Computed values

| Compound | Space group | Case | Functional | Remark | Work function φ [eV] |
|---|---|---|---|---|---|
| TiTaSi4 (010) surface | Amm2, #38 | 7.1-Å-thick slab | r2SCAN+SOC | - | 4.76 |
| Ge2S2TeSe | - | 2D sheet | rSCAN | doubtful | 4.90 |
| L12 LiAl3 (111) surface | - | 16.3-Å-thick slab | PBE | - | 3.88 |
| LiAg2Cd (110) surface | Fm-3m, #225 | 4.6-Å-thick slab | PBEsol | - | 3.76 |
| TeSe | P4/mmm | (110) surface, 11.6 Å film | PBEsol | - | 4.83 |
| copper (Cu) | - | thin film exposing the (111) face, ≈10 Å thick, Cu → In substitution at the outermost Cu sites | PBE | - | 3.12 |
| Ag2CuSn (100) surface | Pmn21, #31 | 9.2-Å-thick slab | LDA | - | 4.86 |
| WMoSi4 | - | thin film exposing the (100) face, approximately 8 Å in thickness, {001}-oriented in the parent tetragonal frame, arsenic in place of the outermost silicon | PBE | - | 4.75 |
| Nb2Mn (0001) surface | P-3m1, #164 | 11.4-Å-thick slab | PBEsol | doubtful | 3.03 |
| Sb4S3SeTe2 | - | tin-on-antimony substitution (Sn_Sb) (site 3 of 4) in a sheet, site fraction 1/16 | PW91 | doubtful | 4.83 |
| Ni2In3 (0001) surface | P-3m1, #164 | 10.7-Å-thick slab | PBEsol | - | 4.09 |
| molybdenum diphosphide (MoP2) | Cmc21, #36 | (100) slab, 9.4-Å-thick slab | LDA | - | 4.69 |